At the r²SCAN + SOC level, the cesium aluminum fluoride Cs₂AlF₅ (Pmn2₁) shows a spin splitting of the valence band of 1 meV and a conduction-band spin splitting Δc of 0.00 meV.
At the r²SCAN level, SrCa₂Si₃O₉ (P1̄) shows a single-crystal elastic constant C45 of -1.5 GPa, a single-crystal elastic constant C46 of -6.4 GPa and a single-crystal elastic constant C56 of -4.7 GPa.
According to r²SCAN, the terbium nickel arsenide Tb₂NiAs₂ (P6₃/mmc) has a color coordinate L* of 70, an a* value of 1, a b* of 4 and a C*ab of 4.
According to r²SCAN shifted to the HSE06 gap + SOC, Sc3Cu3Bi4 (I-43d) has a direct optical absorption coefficient α at λ = 589 nm of 79 per μm and an ideal solar cell efficiency for a 0.5 μm thick absorber with direct absorption only of 9.3 %.
According to r²SCAN, Zr6MnSb2 (P-62m) has a Sb quadrupolar coupling magnitude of 29.5 MHz and a highest Sb NQR frequency of 8.86 MHz.
At the r²SCAN level, intermetallic TaRh₄In₃ (P4/mmm) shows a σ_abs/V for a small spherical nanoparticle in water at λ = 400–700 nm of 17 μm²/μm³ and a σ_abs/V for a small spherical nanoparticle in water at λ = 700–1350 nm of 5.3 μm²/μm³.
At the r²SCAN level, intermetallic InGa₁₂Al₆ (R3̄m) shows a mean In Bader volume of 25.2 Å^3, a mean Ga Bader volume of 20.8 Å^3 and a mean Al Bader volume of 12.9 Å^3.
According to r²SCAN+rVV10, BaSr2InO (P4/mmm) has a product of resistivity and electron mean free path along the least favourable axis of 50.6 ×10⁻¹⁶ Ω m².
According to r²SCAN, Ca2Ag5Zn12 (R-3m) has a number of 4d electrons per silver atom in filled states of 9.9, a DOS-weighted average of E − EF over occupied Ag 4d states of -5.33 eV, a number of 3d electrons per zinc atom in filled states of 10 and a DOS-weighted average of E − EF over occupied Zn 3d states of -7.59 eV.
At the r²SCAN level, the tungsten boride W₃B (Cmcm) shows a DOS(EF) (with SOC) of 0.48 per eV per atom and a SOC-corrected cohesive energy of 7.37 eV per atom.
At the r²SCAN level, half-Heusler TaFeSb shows a minimum Fe–Sb interatomic distance of 2.56 Å and a minimum Ta–Fe interatomic distance of 2.56 Å.
At the r²SCAN level, K₄V(CN)₆ (P2₁/c) shows an energy above the convex hull of 122 meV atom⁻¹, a cohesive energy of the solid of 5.24 eV per atom and a density of 1.84 g/cm3.
At the r²SCAN level, the scandium nickel telluride Sc₅Ni₂Te (I4/mcm) shows an EFG tensor eigenvalue Vzz for Ni of 5.68 ×10²¹ V/m², a (Vxx − Vyy)/Vzz at the Ni site of 0.24, a Ni quadrupolar coupling magnitude of 22.3 MHz, a highest Ni NQR frequency of 11.2 MHz, an EFG tensor eigenvalue Vzz for Te of 8.68 ×10²¹ V/m² and a (Vxx − Vyy)/Vzz at the Te site of 0.00.
According to r²SCAN+rVV10, the rubidium calcium copper chloride Rb₂CaCu₂Cl₆ (C2/m) has a mean Rb Bader volume of 29.0 Å^3, a mean Ca Bader volume of 12.9 Å^3, a mean Cu Bader volume of 15.4 Å^3 and a mean Cl Bader volume of 32.6 Å^3.
According to r²SCAN, La3Ni4Al7 (C2/m) has a V/N of 18.3 A^3/atom.
According to r²SCAN, Cr3Ni2Rh3 (Immm) has an average Bader charge of Cr of 0.85 e, an average Bader charge of Ni of -0.19 e and an average Bader charge of Rh of -0.72 e.